Calculated properties

When TiW2SiC4 (space group P3m1) ((0001) biaxial strain, ε = -1%) is calculated with DFT-HSE06, the calculated band gap is 0.00 eV.